First-principles data

| compound | method | remark | result |
|---|---|---|---|
| a-La2O3-ZrO2-TiO2-HfO2 (molar ratio 24.2:39.8:22.4:13.7) | r²SCAN with HSE06's shift | a learned potential made the glass | calculated Eg (Tauc) 4.70 eV; n(633 nm) 2.136 |
| a-Ge40Te36Se24 | r²SCAN with HSE06's shift | a learned potential made the glass | n(1550 nm) 3.951 |
| amorphous Bi15Nb15Zr6Te64 oxide | r²SCAN with HSE06's shift | a learned potential made the glass | calculated Eg (Tauc) 3.64 eV; n(633 nm) 2.192 |
| a-Te72Ge28 | r²SCAN+rVV10 | a learned potential made the glass | mass per unit volume 5.438 g/cm^3; E-modulus 20.8 GPa; average CN 2.65; formation energy 0.0659 eV per atom |
| amorphous W61Co39 | r2SCAN meta-GGA | a learned potential made the glass | mass per unit volume 16.01 g/cm^3; average CN 12.6; average bond length 2.725 Å; formation energy 0.323 eV per atom |
| a-C90B5N5 (mass density 3.408 g cm⁻³) | r²SCAN+rVV10 | a learned potential made the glass | E-modulus 905 GPa; average CN 3.88; average bond length 1.527 Å; formation energy 0.557 eV per atom; mean normal stress (positive in compression) 19 GPa |
| a-SiO2-MgO-B2O3 (molar ratio 55.7:41.2:3.1) | r²SCAN with HSE06's shift | a learned potential made the glass | calculated Eg (Tauc) 6.03 eV; n(633 nm) 1.552 |
| amorphous Co64B17Fe10Ta9 | r2SCAN meta-GGA | a learned potential made the glass | mass per unit volume 9.584 g/cm^3; average CN 12.1; average bond length 2.466 Å; formation energy 0.00824 eV per atom |
| a-Sb45Se21S18Ge16 | r²SCAN+rVV10 | a learned potential made the glass | mass per unit volume 5.095 g/cm^3; E-modulus 27.7 GPa; average CN 2.84; average bond length 2.628 Å; formation energy -0.0709 eV per atom |
| a-C95B5 (mass density 3.262 g cm⁻³) | r²SCAN with HSE06's shift | a learned potential made the glass; this method failed a lab check: refractive index | n(633 nm) 2.822 |
| Fe82P10Co8 metallic glass | r2SCAN meta-GGA | a learned potential made the glass | mass per unit volume 7.440 g/cm^3; average CN 12.6; average bond length 2.578 Å; formation energy 0.000378 eV per atom |
| a-ZrO2-TiO2-Bi2O3 (molar ratio 52.9:41.3:5.8) | r²SCAN+rVV10 | a learned potential made the glass | mass per unit volume 5.344 g/cm^3; E-modulus 121 GPa; average cation coordination 6.10; average bond length 2.091 Å; formation energy -3.31 eV per atom |
| a-HfO2-SiO2 (42 mol% SiO2, balance HfO2) | r²SCAN with HSE06's shift | a learned potential made the glass | calculated Eg (Tauc) 5.88 eV; n(633 nm) 1.826 |
| a-Te38Ge30Ga20Sb12 | r²SCAN+rVV10 | a learned potential made the glass | mass per unit volume 5.479 g/cm^3; E-modulus 38.6 GPa; average CN 3.35; average bond length 2.652 Å; formation energy -0.0491 eV per atom |
| amorphous Hf61Nb39 oxide | r2SCAN meta-GGA | a learned potential made the glass | static relative permittivity 21.7 |
| a-Ga2O3-ZnO-MgO-SnO2 (molar ratio 37.9:23.4:20.7:17.9) | r²SCAN+rVV10 | a learned potential made the glass | mass per unit volume 5.213 g/cm^3; E-modulus 109 GPa; average cation coordination 4.68; average bond length 1.953 Å; formation energy -2.02 eV per atom |